DFT results

formula & symmetry & functional & result \\
\hline
Tl$_{3}$TiAs$_{3}$O$_{12}$ & P2$_{1}$3, no. 198 & r²SCAN & net magnetic moment μ 0.00 μ_B/atom \\
ZnLi$_{4}$P$_{2}$ & Cc, no. 9 & r2SCAN+rVV10, at 300 K with vibrations & equilibrium volume at room temperature (r2SCAN + phonons) 14.53 Å³ per atom \\
K3BSe3 & P63/m & HSE06 & highest Γ-point phonon frequency without LO–TO splitting (HSE06) 702 cm-1; maximum IR mode intensity calculated with HSE06 1018 km/mol per formula unit; total IR intensity per unit volume (HSE06) 6.20 km/mol per Å³; fraction of the total IR intensity in the strongest line (HSE06) 69 %; frequency ω of the mode with the highest IR intensity at the HSE06 level 702 cm-1 \\
MoTiMgO$_{6}$ & P2$_{1}$2$_{1}$2, no. 18 & r2SCANh & E$_{form}$ -2.73 eV per atom \\